DFT results

trigonal CsGe2VBr8 (space group #147) by r²SCAN+U+rVV10 shifted to the HSE06 gap → n(0) 2.11, electronic contribution to the dielectric constant 4.45, n at 589 nm 2.37, optical birefringence (λ → ∞) 0.071, Δn at 589 nm 0.320, E_onset (direct absorption, α = 1/μm) 2.15 eV
rhombohedral Y2CS (space group #166) by r²SCAN shifted to the HSE06 gap → n(0) 3.55, electronic contribution to the dielectric constant 12.6, n at 589 nm 3.17, optical birefringence (λ → ∞) 0.303, Δn at 589 nm 0.298, E_onset (direct absorption, α = 1/μm) 0.74 eV
hexagonal LaPoF (space group #194) by r²SCAN shifted to the HSE06 gap+SOC → n(0) 2.93, electronic contribution to the dielectric constant 8.59, n at 589 nm 3.30, optical birefringence (λ → ∞) 0.210, Δn at 589 nm 0.283, E_onset (direct absorption, α = 1/μm) 0.80 eV
tetragonal KVNiAs2 (space group #119) by r²SCAN shifted to the HSE06 gap → n(0) 4.27, electronic contribution to the dielectric constant 18.3, n at 589 nm 2.85, optical birefringence (λ → ∞) 1.405, Δn at 589 nm 0.549, E_onset (direct absorption, α = 1/μm) 0.92 eV
tetragonal Gd2Zn2SbAsO2 (space group #99) by r²SCAN shifted to the HSE06 gap → n(0) 3.17, electronic contribution to the dielectric constant 10.0, n at 589 nm 3.80, optical birefringence (λ → ∞) 0.135, Δn at 589 nm 0.310, E_onset (direct absorption, α = 1/μm) 1.90 eV
C4H4N4O2 (space group Pccn) by r²SCAN+rVV10 shifted to the HSE06 gap → n(0) 1.87, electronic contribution to the dielectric constant 3.49, n at 589 nm 1.98, optical birefringence (λ → ∞) 0.560, Δn at 589 nm 0.737, E_onset (direct absorption, α = 1/μm) 3.48 eV
triclinic C13H9Cl2NO3S (space group #2) by r²SCAN+rVV10 shifted to the HSE06 gap → n(0) 1.78, electronic contribution to the dielectric constant 3.18, n at 589 nm 1.83, optical birefringence (λ → ∞) 0.243, Δn at 589 nm 0.276, reciprocal dispersive power 25
monoclinic RbKCrO4 (space group #11) by r²SCAN shifted to the HSE06 gap → n(0) 1.82, electronic contribution to the dielectric constant 3.31, n at 589 nm 1.87, optical birefringence (λ → ∞) 0.032, Δn at 589 nm 0.036, reciprocal dispersive power 22
Ba2CmWO6 (space group C2/m) by r²SCAN+U shifted to the HSE06 gap → n(0) 2.25, electronic contribution to the dielectric constant 5.08, n at 589 nm 2.41, optical birefringence (λ → ∞) 0.049, Δn at 589 nm 0.099, E_onset (direct absorption, α = 1/μm) 2.31 eV
tetragonal sodium bismuth tetrafluoride (space group #123) by r²SCAN shifted to the HSE06 gap → n(0) 1.65, electronic contribution to the dielectric constant 2.73, n at 589 nm 1.68, optical birefringence (λ → ∞) 0.026, Δn at 589 nm 0.028, reciprocal dispersive power 43
triclinic C14H24Cl2N4O10 (space group #2) by r²SCAN+rVV10 shifted to the HSE06 gap → n(0) 1.66, electronic contribution to the dielectric constant 2.76, n at 589 nm 1.69, optical birefringence (λ → ∞) 0.183, Δn at 589 nm 0.202, reciprocal dispersive power 36
RbAgSeCl6 (space group P312) by r²SCAN+rVV10 shifted to the HSE06 gap → n(0) 1.98, electronic contribution to the dielectric constant 3.93, n at 589 nm 2.09, optical birefringence (λ → ∞) 0.068, Δn at 589 nm 0.103, reciprocal dispersive power 11
orthorhombic InCrO4 (space group #63) by r²SCAN+U shifted to the HSE06 gap → n(0) 2.07, electronic contribution to the dielectric constant 4.27, n at 589 nm 2.16, optical birefringence (λ → ∞) 0.111, Δn at 589 nm 0.130, E_onset (direct absorption, α = 1/μm) 2.30 eV
rhombohedral Na2PbHgBr6 (space group #146) by r²SCAN+rVV10 shifted to the HSE06 gap → n(0) 2.05, electronic contribution to the dielectric constant 4.20, n at 589 nm 2.17, optical birefringence (λ → ∞) 0.010, Δn at 589 nm 0.007, reciprocal dispersive power 9.6
tetragonal Cs5PTe (space group #123) by r²SCAN+rVV10 shifted to the HSE06 gap → n(0) 2.33, electronic contribution to the dielectric constant 5.41, n at 589 nm 3.03, optical birefringence (λ → ∞) 0.003, Δn at 589 nm 0.310, E_onset (direct absorption, α = 1/μm) 1.45 eV
monoclinic Ba5Nb2O9(O2) (space group #15) by r²SCAN shifted to the HSE06 gap → n(0) 1.99, electronic contribution to the dielectric constant 3.97, n at 589 nm 2.03, optical birefringence (λ → ∞) 0.017, Δn at 589 nm 0.018, reciprocal dispersive power 35
Tutton salt Rb2Cu(SO4)2·6H2O by r²SCAN shifted to the HSE06 gap → n(0) 1.47, electronic contribution to the dielectric constant 2.16, n at 589 nm 1.48, optical birefringence (λ → ∞) 0.008, Δn at 589 nm 0.008, reciprocal dispersive power 99 [measured: refractive index = 1.504 (monoclinic, greatest principal value), size of the birefringence = 0.015 (monoclinic Tutton's salt, single crystal, at 589 nm)]
K2Po(OH)6 (space group R-3) by r²SCAN shifted to the HSE06 gap+SOC → n(0) 1.80, electronic contribution to the dielectric constant 3.23, n at 589 nm 1.86, optical birefringence (λ → ∞) 0.007, Δn at 589 nm 0.014, reciprocal dispersive power 14
monoclinic Cs2LaYSe4 (space group #10) by r²SCAN+rVV10 shifted to the HSE06 gap → n(0) 2.25, electronic contribution to the dielectric constant 5.08, n at 589 nm 2.40, optical birefringence (λ → ∞) 0.078, Δn at 589 nm 0.109, E_onset (direct absorption, α = 1/μm) 3.10 eV
tetragonal AuAlTe2 (space group #84) by r²SCAN+rVV10 shifted to the HSE06 gap → n(0) 2.61, electronic contribution to the dielectric constant 6.83, n at 589 nm 2.84, optical birefringence (λ → ∞) 0.048, Δn at 589 nm 0.048, E_onset (direct absorption, α = 1/μm) 2.96 eV
tetragonal AcBeAlO4 (space group #82) by r²SCAN shifted to the HSE06 gap → n(0) 1.75, electronic contribution to the dielectric constant 3.08, n at 589 nm 1.77, optical birefringence (λ → ∞) 0.007, Δn at 589 nm 0.007, reciprocal dispersive power 58
AgH3C5O3S (space group P-1) by r²SCAN shifted to the HSE06 gap → n(0) 1.90, electronic contribution to the dielectric constant 3.60, n at 589 nm 1.97, optical birefringence (λ → ∞) 0.334, Δn at 589 nm 0.408, reciprocal dispersive power 16
orthorhombic BaAg2TiS4 (space group #23) by r²SCAN shifted to the HSE06 gap → n(0) 2.61, electronic contribution to the dielectric constant 6.80, n at 589 nm 2.83, optical birefringence (λ → ∞) 0.030, Δn at 589 nm 0.369, E_onset (direct absorption, α = 1/μm) 1.28 eV
rhombohedral Ba7Hf(BO3)6 (space group #148) by r²SCAN shifted to the HSE06 gap → n(0) 1.74, electronic contribution to the dielectric constant 3.04, n at 589 nm 1.76, optical birefringence (λ → ∞) 0.003, Δn at 589 nm 0.004, reciprocal dispersive power 56
Eu3NbO7 (space group P-1) by r²SCAN shifted to the HSE06 gap → n(0) 2.12, electronic contribution to the dielectric constant 4.48, n at 589 nm 2.20, optical birefringence (λ → ∞) 0.158, Δn at 589 nm 0.213, reciprocal dispersive power 13
ScSbS3 (space group P21/m) by r²SCAN+rVV10 shifted to the HSE06 gap → n(0) 2.92, electronic contribution to the dielectric constant 8.50, n at 589 nm 3.33, optical birefringence (λ → ∞) 0.355, Δn at 589 nm 0.534, E_onset (direct absorption, α = 1/μm) 2.04 eV
tetragonal BaPbCd2F8 (space group #119) by r²SCAN shifted to the HSE06 gap → n(0) 1.65, electronic contribution to the dielectric constant 2.73, n at 589 nm 1.67, optical birefringence (λ → ∞) 0.007, Δn at 589 nm 0.008, reciprocal dispersive power 47
rhombohedral CaMg2TeO6 (space group #146) by r²SCAN shifted to the HSE06 gap → n(0) 1.78, electronic contribution to the dielectric constant 3.18, n at 589 nm 1.81, optical birefringence (λ → ∞) 0.018, Δn at 589 nm 0.019, reciprocal dispersive power 48
trigonal Ag2ScAlO4 (space group #164) by r²SCAN shifted to the HSE06 gap → n(0) 2.20, electronic contribution to the dielectric constant 4.82, n at 589 nm 2.28, optical birefringence (λ → ∞) 0.075, Δn at 589 nm 0.100, reciprocal dispersive power 19
tetragonal C33H20 (space group #82) by r²SCAN+rVV10 shifted to the HSE06 gap → n(0) 1.85, electronic contribution to the dielectric constant 3.43, n at 589 nm 1.92, optical birefringence (λ → ∞) 0.044, Δn at 589 nm 0.050, reciprocal dispersive power 16
tetragonal barium triselenide (space group #113) by r²SCAN+rVV10 shifted to the HSE06 gap → n(0) 2.71, electronic contribution to the dielectric constant 7.35, n at 589 nm 3.05, optical birefringence (λ → ∞) 0.085, Δn at 589 nm 0.150, E_onset (direct absorption, α = 1/μm) 2.16 eV
orthorhombic Rb2LiTiSb2 (space group #72) by r²SCAN+rVV10 shifted to the HSE06 gap → n(0) 2.64, electronic contribution to the dielectric constant 6.95, n at 589 nm 3.27, optical birefringence (λ → ∞) 0.444, Δn at 589 nm 1.017, E_onset (direct absorption, α = 1/μm) 1.46 eV